Computed values

According to transition-state theory on optB88-vdW//r2SCAN+rVV10, the reaction [C4H9S]* + MoCl5 → Cl* + [C4H9S]MoCl4 at a full inhibitor layer of butanethiol (bound by BuSH → C4H9S* + ½ H2; 6.1 per nm²) on bare tungsten(110) (1.48 nm² surface unit cell, gas-phase pressure of 10 Pa) (remark: not checked against measurements; each molecule is taken to wait as the bound ion; from a constrained structure, not a true saddle; other bonds change too; the adsorbed precursor is ionized, so this holds only at about one per cell; the separated products may be too high; the top may be a constrained point on the way into the layer; with estimated vibrations) has a log10 of the net rate per site in s⁻¹ at 250 °C, for this reaction in the absence of competing ones of -21.9, a log10 of the net rate per site in s⁻¹ at 400 °C, for this reaction in the absence of competing ones of -16.9 and a log10 of the net rate per site in s⁻¹ at 550 °C, for this reaction in the absence of competing ones of -14.0.
At the transition-state theory on rev-vdW-DF2//r2SCAN+rVV10 level, the reaction Hf(NMe2)4 → Hf(NMe2)3* + NMe2* (Hf(NMe2)4 = tetrakis(dimethylamido)hafnium) at a full inhibitor layer of butyltrihydroxysilane (bound by Si(nBu)(OH)3 → SiC4H11O3* + ½ H2; 5.4 per nm²) on bare copper(111) (1.48 nm² surface unit cell, gas-phase pressure of 10 Pa) (remark: not checked against measurements; a surface atom is drawn up, over an unknown barrier; from a constrained structure, not a true saddle; its electronic state is in doubt; the final products' energy is unknown; the reference layer relaxed to a lower form; with estimated vibrations) shows a log10 of the net rate per site in s⁻¹ at 150 °C, for this reaction in the absence of competing ones of -45.0, a log10 of the net rate per site in s⁻¹ at 250 °C, for this reaction in the absence of competing ones of -37.4 and a log10 of the net rate per site in s⁻¹ at 350 °C, for this reaction in the absence of competing ones of -32.2.
At the transition-state theory on rev-vdW-DF2//r2SCAN+rVV10 level, the reaction [C2H3O2]* + Hf(NMe2)4 → NMe2* + [C2H3O2]Hf(NMe2)3* (Hf(NMe2)4 = tetrakis(dimethylamido)hafnium) at a full inhibitor layer of acetic acid (bound by AcOH → C2H3O2* + ½ H2; 7.2 per nm²) on bare Pt(111) (1.67 nm² cell, gas at 10 Pa) (remark: not checked against measurements; a structure isn't fully relaxed; from a constrained structure, not a true saddle; with estimated vibrations) shows a log10 of the rate constant from the adsorbed state in s⁻¹ at 250 °C of -24.9.
At the transition-state theory on HSE06-D3(BJ)//r2SCAN+rVV10 level, bis(ethylcyclopentadienyl)ruthenium adsorbed on a full inhibitor layer of (dimethylamino)dimethyl(octyl)silane (bound by SiMe2(nOct)(NMe2) + H* → SiC10H23* + C2H7N; 2.8 per nm²), less one molecule per cell, on non-crystalline SiO2 with 4.1 surface OH groups per square nanometer (simulation cell cross-section 1.45 nm²) (remark: not checked against measurements; a better pose may have been missed; one patch of a glass that a learned potential made; the reference layer relaxed to a lower form; the slab has a lower form; with estimated vibrations) shows an Arrhenius Ea for molecular desorption at 250 °C of 0.78 eV, a log10 of the rate coefficient for molecular desorption in s⁻¹ at 150 °C of 8.9, a log10 of the rate coefficient for molecular desorption in s⁻¹ at 250 °C of 10.7 and a log10 of the rate coefficient for molecular desorption in s⁻¹ at 350 °C of 11.9.
At the rev-vdW-DF2//r2SCAN+rVV10 level, tricarbonyl(2,3-dimethylbutadiene)ruthenium adsorbed on Si(100)-(2×1), with one OH and one H on each dimer, and every OH on the same side of the row (1.18 nm² cell) (remark: not checked against measurements) shows a molecular adsorption energy (negative if bound) of -0.63 eV.
According to ωB97M-V//r2SCAN+rVV10, the reaction [CHO2]* + HfCl4 → Cl* + [CHO2]HfCl3* at a full inhibitor layer of HCOOH (bound by HCOOH + OH* → CHO2* + H2O; 6.7 per nm²) on non-crystalline HfO2 with 6.7 surface OH groups per square nanometer (simulation cell cross-section 1.19 nm²) (remark: not checked against measurements; in the adsorbed product the ligand only bridges to the surface; one patch of a glass that a learned potential made) has a ΔE, separated reactants → adsorbed products of -1.49 eV.
According to transition-state theory on ωB97M-V//r2SCAN+rVV10, the reaction Ru(cymene)(chd·H)* + H2 → Ru(chd·H)(H2)* + cymene on β-Si3N4(0001) with 6.0 OH and 6.0 NH per nm², carrying the product of O-H* + Ru(cymene)(chd) → O-Ru(cymene)(chd·H)* (1.50 nm² surface unit cell, gas-phase pressure of 10 Pa) (remark: not checked against measurements; a lower path may exist; from a constrained structure, not a true saddle; the slab has a lower form; with estimated vibrations) has a log10 of the rate constant from the adsorbed state in s⁻¹ at 250 °C of -1.7.
At the r2SCAN+rVV10 level, the reaction O-H* + Hf(NMe2)4 → O-Hf(NMe2)3* + HNMe2 (Hf(NMe2)4 = tetrakis(dimethylamido)hafnium) on rutile SnO2(110) with 4.7 nm⁻² terminal OH and 4.7 nm⁻² bridging OH (simulation cell cross-section 1.29 nm²) (remark: not checked against measurements; includes a surface proton's move; sensitive to the slab's thickness) shows a ΔE, separated reactants → adsorbed products of -2.20 eV, a ΔEr for non-interacting reactants going to non-interacting products of -1.89 eV and a reaction energy for desorption of the gaseous product of 0.31 eV.
According to transition-state theory on optB88-vdW//r2SCAN+rVV10, the reaction MoO2Cl2 → MoO2Cl* + Cl* at a full inhibitor layer of pinacolborane (bound by HBpin → BC6H12O2* + ½ H2; 2.6 per nm²) on bare molybdenum(110) (1.54 nm² surface unit cell, gas-phase pressure of 10 Pa) (remark: not checked against measurements; from a constrained structure, not a true saddle; its electronic state is in doubt; other bonds change too; the adsorbed precursor is ionized, so this holds only at about one per cell; the top may be a constrained point on the way into the layer; with estimated vibrations) has a log10 of the net rate per site in s⁻¹ at 250 °C, for this reaction in the absence of competing ones of -5.1, a log10 of the net rate per site in s⁻¹ at 400 °C, for this reaction in the absence of competing ones of -4.1 and a log10 of the net rate per site in s⁻¹ at 550 °C, for this reaction in the absence of competing ones of -3.4.
According to HSE06-D3(BJ)//r2SCAN+rVV10, the reaction Mo(PhEt)* + H2 → Mo(H2)* + PhEt (with the co-reactant's H-H bond parted) on hydroxylated monoclinic ZrO2(-111), with 4.5 bridging OH per nm², carrying the product of Mo(PhEt)2 → Mo(PhEt)* + PhEt (simulation cell cross-section 1.33 nm²) (remark: not checked against measurements; a lower path may exist; a spin crossing wasn't calculated; the precursor's own reaction is doubtful; the products lie above the transition state; the saddle covers only an earlier part of the step) has a transition-state energy relative to the separated reactants of 0.01 eV.
At the r2SCAN+rVV10 level, the reaction Mo(PhEt)2 → C16H19Mo* + H* (by C-H scission; Mo(PhEt)2 = bis(ethylbenzene)molybdenum) on amorphous MoO3 with 4.1 OH per nm² (a model of molybdenum's native oxide) (1.46 nm² cell) (remark: this method missed its lab check on barriers; a higher saddle may lie on the way; a lower path may exist; one patch of a glass that a learned potential made) shows an activation energy Ea referenced to the adsorbed state of 2.42 eV and a transition-state energy relative to the separated reactants of -0.30 eV.
At the ωB97M-V//r2SCAN+rVV10 level, tricarbonyl(2,3-dimethylbutadiene)ruthenium adsorbed on (0001) face of 4H-SiC with a single hydrogen atom on every outermost silicon (simulation cell cross-section 0.98 nm²) (remark: not checked against measurements; on the hexagonally stacked one of this polytype's two terraces) shows a molecular adsorption energy (negative if bound) of -0.54 eV.